First-principles data

With r2SCAN+rVV10 with independent particles and HSE06's gap, at long wavelengths, we obtain for BaHgTe₂ (space group I4₁/amd, #141) a long-wave birefringence by independent particles of 0.518 and a long-wave refractive index by independent particles of 2.82.